C on O's site next to Sn on Hf's site in monoclinic HfO2 (P21/c) (charge -1, spin 1/2, on the O site with 4 Hf at a mean 2.20 Å, about C1 symmetry, nucleus: O with 3 Hf at 2.08 to 2.26 Å and 1 Sn at 2.34 Å, 2.71 Å from the atom with the most spin) was studied in hybrid DFT (HSE06) (remark: this charge is never the stable one), where its ¹⁷O HFC principal value Aii (lowest in magnitude) equals -9.73 MHz, its ¹⁷O A-tensor eigenvalue of intermediate magnitude equals -10.2 MHz, its ¹⁷O principal hyperfine coupling constant (largest in magnitude) equals -22.2 MHz and its core spin-polarisation contribution to A_iso(¹⁷O) equals 2.86 MHz.